Simulation summary

Calculations on Sb<sub>8</sub>Se<sub>9</sub>S<sub>3</sub> (P-1) with HSE06+D3 yield a formation enthalpy of -0.28 eV atom⁻¹. Calculations on Zr<sub>7</sub>Pt<sub>10</sub> intermetallic (Cmce) with MS2 yield a formation enthalpy of -1.11 eV atom⁻¹. With HSE06 hybrid DFT, we obtain for wolframite-type MgMoO<sub>4</sub> a formation enthalpy of -2.28 eV atom⁻¹. When MgMoO4 (C2/m) is measured, the formation enthalpy is -1400.1 kJ/mol (298 K). With HSE06 hybrid DFT, we obtain for lanthanum neptunium oxide (La<sub>2</sub>NpO<sub>6</sub>) (C2/m) a formation enthalpy of -3.33 eV atom⁻¹. With r2SCAN+rVV10, we obtain for barium molybdenum phosphide (Ba<sub>15</sub>MoP<sub>48</sub>) (P1) (nonmagnetic calculation) a formation enthalpy of -0.74 eV atom⁻¹. With r2SCAN meta-GGA, we obtain for rhenium arsenide (ReAs<sub>4</sub>) (P-1) a formation enthalpy of -0.05 eV atom⁻¹. With HSE06 hybrid DFT, we obtain for Mg3GaN (Pm-3m) a formation enthalpy of -0.36 eV atom⁻¹. Calculations on K<sub>2</sub>Cu(C<sub>2</sub>H<sub>3</sub>O<sub>2</sub>N<sub>3</sub>)<sub>2</sub>·4H<sub>2</sub>O (P2<sub>1</sub>/c) with r2SCAN meta-GGA yield a formation enthalpy of -0.82 eV atom⁻¹. Calculations on Na3VO4 (Pmn21) with r2SCAN meta-GGA yield a formation enthalpy of -2.34 eV atom⁻¹. As measured, Na3VO4 (phase not stated) has a formation enthalpy of -420 kcal/mol (298 K). Calculations on nickel tantalum oxide (NiTaO<sub>4</sub>) (I4<sub>1</sub>md) with r2SCAN meta-GGA yield a formation enthalpy of -2.19 eV atom⁻¹. With r2SCAN meta-GGA, we obtain for magnesium plutonium oxide (MgPuO<sub>4</sub>) (Cmmm) a formation enthalpy of -2.77 eV atom⁻¹. With r2SCAN+rVV10, we obtain for thallium lead sulfide (Tl<sub>2</sub>PbS<sub>2</sub>) (R-3m) a formation enthalpy of -0.52 eV atom⁻¹.